DFT results

The neutral selenium vacancy (site 2 of 2) in Sc₆SiAs₂Se₃ (#12) (36-atom cell) was studied in LDA, where its average DOS within approximately ±0.4 eV of the Fermi level equals 0.385 states/eV per atom.

Within r²SCAN, platinum-site iridium (next to 8 Cu and 4 Mo) in Mo₃Pt₂Cu₃ (#115) (1 in 8) is found to have an average DOS within approximately ±0.4 eV of the Fermi level of 0.610 states/eV per atom.